Computed values

| crystal | symmetry | system | theory | remark | result |
|---|---|---|---|---|---|
| a-Ta2O5 (4.7 OH/nm²) | - | surface Ta atom (bonded to 5 O, and to O of the adsorbate; 1.9 Å below the adsorbate-free surface's top heavy atom) beside reacted acetic acid (split into C2H3O2 (on Ta) and H (on O)), adsorption density 0.79 nm⁻² | PBEsol ΔSCF on r2SCAN+rVV10 geometries | its lab check passed, but had no case like this; one small patch, and a learned potential made the glass; the surface is metastable, as it has a lower form; other products may be lower; less sure for a transition metal in a compound | Ta 4f7/2 CLS relative to the substrate component 0.09 eV |
| alpha-quartz GeO2 | P3121 | Y on Ge's site, charge +2, spin 3/2, about C1 symmetry | DD-PBE0 on HSE06 geometries | a lower, rearranged state exists; a state with opposed spins is lower; the ground state is unsure | integrated spin density summed over all Ge sites -0.03 electrons; integrated spin density summed over all O sites 3.04 electrons; integrated spin density summed over all Y sites -0.01 electrons |
| the reaction Al(C2H5)(Cp)* → Al(C2H5)* + (Cp)* on Al-terminated Ni2Al3(10-11) | - | - | RPBE//rev-vdW-DF2 | this method puts whole depositions too far uphill; an adsorbate's ring lies on the surface, and has nearly left its metal | energy change of the surface reaction, each species adsorbed on its own -0.76 eV |
| SiCl4 on MnP-type RhSi(011) (axes b < a < c), Si termination, precovered with 20.2 Rh per nm² | - | slab cell with a surface area of 1.58 nm² | rev-vdW-DF2 | - | nearest-neighbour Cl_ads–Rh_surf distance 2.45 angstrom; maximum Cl-Si bond length within the adsorbate 2.08 angstrom |
| amorphous Ga-Zn oxide (Ga:Zn = 1:5) | - | O atom (bonded to 4 Zn; 3.24 Å from the defect) at an O vacancy holding one H (charge +1; as H on metal; the missing O was bonded to 1 Ga and 3 Zn; nearest metals Ga at 1.8 Å, Zn at 2.1 Å, Zn at 2.6 Å, Zn at 2.8 Å and Ga at 3.2 Å) | r²SCAN | not checked against measurements; a learned potential made the glass; without the cell's charged background, about 0.2 eV higher per unit of positive charge; with the core hole its sign may differ | O 1s binding energy shift without final-state effects, relative to the O average in the defect-free film 0.04 eV; initial-state contribution to the O 1s binding energy shift, referenced to the same atom with no defect present 0.25 eV |
| (110)-oriented silicon with hydrogen surface termination outside the reaction site | - | band of the antisymmetric B-H stretch of BH2 bonded to two Ge (one mode per cell) at the reacting site after the step B2H6(g) → BH3* + BH3(g) (at two bonded surface atoms (bare Ge and bare Ge)), 1.3 nm² per periodic cell | r2SCAN+rVV10 | not checked against measurements; the product may have lower forms | integrated IR absorption intensity per cell, polarised along the surface normal 1.4 km/mol |
| La_i in amorphous Y2O3 | - | electron chemical potential at midgap | r²SCAN | not checked against measurements; a learned potential made the glass | energetically favoured charge state 3 e |
| surface-hydroxylated α-Al2O3(0001) with bridge-bonded OH at an areal density of 15.3 nm⁻² | - | band of the bend of CH bonded to two C (mixed with the skeletal bend at CH bonded to two C and Hf; the 4th highest in wavenumber of 7 such; one mode per cell) at the reacting site after the step O-H* + Hf(MeCp)2Me(OMe) → O-Hf(MeCp)2(OMe)* + CH4, 1.4 nm² per periodic cell | r2SCAN+rVV10 | the product may have lower forms | proportion of the band due to the named motion 20 % |
| pristine rhodium (111) substrate | - | F atom (in F5W; bonded to W, and to Rh of the surface; one of 2 alike) of the adsorbed product of the step WF6 → WF5* + F*, adsorption density 1.01 nm⁻² | RPBE ΔSCF on r2SCAN+rVV10 geometries | not checked against measurements; the product may have lower forms | F 1s binding energy shift relative to F bonded to W in gas-phase WF6 (work function of the adsorbate-free surface added) -4.17 eV |
| Hf(NH2)I3 adsorbate on the Hf/N-terminated HfN(100) facet | - | - | RPBE//rev-vdW-DF2 | the same calculation in rev-vdW-DF2 missed its lab check | formation energy taking Hf(s), HI(g), NH3(g) and H2(g) as the reference states -7.08 eV |
| Pd | No. 225 | fluorine at an interstitial site (F_{i}), most favorable position, F 4-fold coordinated by Pd, with respect to F in gaseous F2 | PBEsol on rescaled r2SCAN geometries | not checked against measurements; run without spin, though r2SCAN would give the crystal moments | E_sol (no ZPE) 1.70 eV; energy of solution corrected for zero-point vibrations using r2SCAN frequencies 1.73 eV |
| Mo | No. 229 | ordered alloy formed by replacing 1 out of every 16 Mo atoms with Ca, neutral Mo15Ca supercell, space group Pm-3m, uniaxial tension along [100], transverse stresses relaxed | r²SCAN | - | d(Mo–Mo) (most elongated Mo–Mo bond, tensile strain ε = 12.5%) 3.762 angstrom; d(Mo–Mo) (most elongated Mo–Mo bond, tensile strain ε = 15%) 3.904 angstrom |
| reaction Si2Cl6* → 2 SiCl3* on Ni-terminated δ-Ni2Si(100) (axes b < a < c) precovered with 1.9 PF3 per nm² | - | slab cell with a surface area of 1.05 nm² | harmonic transition-state theory on optB88-vdW//rev-vdW-DF2 | the same calculation in rev-vdW-DF2 missed its lab check on clean surfaces' barriers; close to its periodic image, so may depend on the cell's size; only an estimate, as no saddle converged | log10(k1/s⁻¹), forward step, T = 200 °C 5.3; log10(k1/s⁻¹), forward step, T = 300 °C 6.5; log10(k1/s⁻¹), forward step, T = 400 °C 7.4; common logarithm of the rate constant of the back reaction in s⁻¹ per site, at 300 °C and unit coverages -11.6 |
| Ge(100)-2×1 with both atoms of every dimer capped by a single H | - | reaction Ge-H* + Si2Cl6 → Ge-Si(SiCl3)Cl2* + HCl (ligand exchange on a hydrogen-ended surface; SiCl3 = trichlorosilyl), in-plane supercell area 1.28 nm² | HSE06-D3(BJ)//r2SCAN+rVV10 | not checked against measurements | activation energy from the adsorbed state 1.69 eV; saddle-point energy relative to the separated reactants 0.95 eV; barrier for the back reaction of the adsorbed products 1.20 eV; overall barrier height, largest energy difference between any state and a later, higher one, counting desorption 1.69 eV |
| Y2Si2O7 (amorphous) | - | one triplet O2 molecule | transition-state theory on PBE0-D3(BJ) on r2SCAN+rVV10 geometries | not checked against measurements; a learned potential made the glass; the search can miss sites where the gas takes an electron or reacts; uncertain by an order of magnitude or more; a real film may be far more permeable; in some cells a lower path may be missing, or what the saddle joins is unconfirmed, or the barrier is only a lower bound for its path, or the gas is partly an ion, which semilocal DFT favours, or some of the gas's spin passes to the glass, or one of the path's saddles is unconfirmed, so the barrier may be too low, or the top is approximate, as no saddle converged | median log10 gas permeability over 5 cells (mol·m⁻¹·s⁻¹·Pa⁻¹, dilute limit, 25 °C) -69.8; median log10 gas permeability over 5 cells (mol·m⁻¹·s⁻¹·Pa⁻¹, dilute limit, 200 °C) -49.8; median log10 gas permeability over 5 cells (mol·m⁻¹·s⁻¹·Pa⁻¹, dilute limit, 400 °C) -39.6; median log10 gas permeability over 5 cells (mol·m⁻¹·s⁻¹·Pa⁻¹, dilute limit, 900 °C) -29.2 |
| gas-phase dissociative electron attachment e⁻ + PMe2(NiPr2) → PMe2 + NiPr2⁻ | - | - | PBE0-D3(BJ)//ωB97X-D3(BJ) | not checked against measurements | thermodynamic threshold energy at 0 K 2.14 eV |
| bare tetragonal SrTiO3(001), TiO2-ended | - | ordered monolayer of the sulfonic acid C18H38O3S (R-SO3H → RSO3* + H*, R = octadecyl, H* on a surface anion), 4.95 molecules per nm², 3 per cell | optB88-vdW on rev-vdW-DF2 geometries | not checked against measurements | energy of reaction per attached molecule starting from the unfunctionalised substrate and the gas (negative if downhill) -4.31 eV |
| amorphous SiO2 with 4.1 OH per nm² | - | band of the umbrella of SiH3 bonded to O (one mode per cell) at the reacting site after the step O-H* + SiH3(NiPr2) → O-SiH3* + HNiPr2, 1.5 nm² cell | GGA-PBEsol | not checked against measurements; one small patch, and a learned potential made the glass; the product may have lower forms; rough, from few k-points | IIR per cell (in-plane, x + y) 400 km/mol |
| zinc-blende GaAs | F-43m | interstitial Pt, charge +1, spin 1/2, about C1 symmetry | PBEsol on HSE06 geometries | - | integrated spin density summed over all As sites 0.72 electrons; integrated spin density summed over all Ga sites 0.17 electrons; integrated spin density summed over all Pt sites 0.12 electrons |
| monoclinic ZrO2 | P21/c | Ni on Zr's site, charge +1, spin 1/2, about C1 symmetry, nucleus: Ni with 6 O at 1.84 to 2.05 Å, part of the defect, 1.93 Å from the atom with the most spin | PBEsol on HSE06 geometries | a lower, rearranged state exists | N↑ − N↓ in the atom's Voronoi cell 0.025 electrons |
| indium zinc oxide (amorphous, 1 In per 1 Zn) | - | O atom (bonded to 4 In; 3.91 Å from the defect) at an O vacancy (charge +2; the missing O was bonded to 2 In and 2 Zn; nearest metals In at 2.1 Å, In at 2.2 Å, Zn at 2.4 Å, Zn at 2.7 Å and Zn at 3.3 Å) | r²SCAN | such values missed their lab check; a learned potential made the glass; the sign means little, as η is near 1 | NQCC C_Q for ¹⁷O 1.83 MHz; asymmetry parameter η of the electric field gradient tensor 0.99 |
| pristine (110) facet of Ta | - | ordered monolayer of the sulfonic acid C12H26O3S (R-SO3H → RSO3* + ½ H2, R = dodecyl), areal density 5.21 nm⁻², 2-molecule supercell | rev-vdW-DF2 | not checked against measurements | energy of reaction per attached molecule starting from the unfunctionalised substrate and the gas (negative if downhill) -3.31 eV; monolayer formation energy per unit area from the uncoated surface and the gas (negative if favourable) -17.3 eV/nm²; bare-surface work function Φ0 5.02 eV |
| an N vacancy near the interface of pseudomorphic Al0.5Ga0.5N on GaN(0001) | - | 6.1 Å into the Al0.5Ga0.5N from interface 1, the Ga face, (0001), of GaN against Al0.5Ga0.5N, at a site bonded to 2 Al + 2 Ga | HSE | one site in one model; this method missed its lab check | mass-weighted displacement ΔQ between charge states +3 and +1 7.3 amu^½ Å |
| Br:CdS in the wurtzite (P6₃mc) structure at [Br] = 5.5×10²⁰ cm⁻³, i.e. 2.78% of the S sites | - | periodic impurity array (q = 0), undoped r2SCAN+rVV10 latt. params., w/o SOC | r²SCAN | the same calculation in HSE06 missed its lab check | EF − EV 2.577 eV; optical band gap widening 1.062 eV; optical (conductivity) effective mass of electrons 0.377 m0; plasma energy Ep without background dielectric screening 1.42 eV |
| CTa | No. 225 | magnesium hopping between interstitial positions | r²SCAN | - | Bader atomic charge of magnesium in the transition-state configuration 1.56 e; transition-state magnesium magnetic moment 0 μ_B; V_rel (saddle point) 20.9 Å3; closest Mg-C contact in the saddle-point configuration 1.89 angstrom; closest Mg-Ta contact in the saddle-point configuration 2.21 angstrom |
| gaseous Ir(NH2NH)Cl2 | - | - | ωB97M-V//ωB97X-D3(BJ) | - | ground-state spin multiplicity (2S+1) 1 |
| pristine (111) facet of Ag | - | ordered monolayer of the thiol C11H22S (R-SH → RS* + ½ H2, R = undec-10-enyl), areal density 3.97 nm⁻², 2-molecule supercell | rev-vdW-DF2 | this kind of calculation missed its lab check; without the metal adatoms that real thiolates bind; such tilts were far too large | average tail tilt angle from the surface normal 46 ° |
| c-AsB | - | hydrogen-beryllium pair (H_{i}–Be_{B}), charge 0, Cs symmetry, local vibrational mode: the 5th highest of 5, in a phonon gap | r²SCAN | - | mode kinetic energy fraction on the defect Be 0.62; fraction of the mode's kinetic energy on one As atom 2.19 Å from the defect Be atom 0.10; fraction of the mode's kinetic energy on an As atom 2.10 Å from the defect's Be (larger fraction of 2 such atoms) 0.05; fraction of the mode's kinetic energy on an As atom 2.10 Å from the defect's Be (smaller fraction of 2 such atoms) 0.05; fraction of the mode's kinetic energy on one As atom 1.65 Å from the defect H atom 0.04; mode kinetic energy fraction on the defect H 0.04 |
| ordered Hf0.5Zr0.5O2 | No. 7 | tantalum-lanthanum pair (Ta_{Hf}–La_{Zr}), polar orthorhombic phase, Hf and Zr in alternate (001) planes, charge +1, spin 1/2, about C1 symmetry, nucleus: Zr with 7 O at 2.02 to 2.27 Å, 2.12 Å from the atom with the most spin | DD-PBE0 on HSE06 geometries | a lower, rearranged state exists | e²qQ/h (⁹¹Zr) 40.2 MHz; N↑ − N↓ in the atom's Voronoi cell -0.013 electrons |
| InF3 (01-12) surface | - | reaction In* + 3 F* + CH3SH(g) → In vacancy + InF2(SCH3)(g) + HF(g) at a top In atom (originally bonded to 6 F), 1.17 nm² slab cell | r2SCAN+rVV10 | this method missed its lab check on which materials etch | total reaction energy per atom removed 4.57 eV |
| oxygen vacancy (V_O) close to the interface between amorphous HfO2 and amorphous SiO2 (model 2) | - | 5.3 Å into the amorphous SiO2 from interface 1, total charge 0, reaction: Si-Si + H2 → Si-H + H-Si | r2SCAN + transition-state theory with a kT/h prefactor | one path at one site in one model; not checked against measurements | log10 of the ZPE-corrected forward rate constant in s⁻¹ at 125 °C -10.4; log10 of the ZPE-corrected forward rate constant in s⁻¹ at 400 °C -0.7; base-10 logarithm of the reverse rate constant (s⁻¹) including zero-point energy at 125 °C -23.3; base-10 logarithm of the reverse rate constant (s⁻¹) including zero-point energy at 400 °C -8.3 |
| cassiterite (O2Sn) | - | antimony-gallium pair (Sb_{Sn}–Ga_{Sn}), ground-state structure at each charge state q | HSEsol | the supercell may bias an open shell's anisotropy; not checked against measurements | gradient of formation energy against tensile biaxial strain, (001) plane, charge +1, p-type limit (EF at VBM) 82 meV/%; first derivative of the defect formation energy with respect to tensile strain, [100] uniaxial stress, q = +1, Fermi level pinned at the top of the valence band 16 meV/% |